According to DFT (PBEsol), W3B2 in P4/mbm has a DOS within ~0.4 eV of EF of 0.437 states/eV per atom.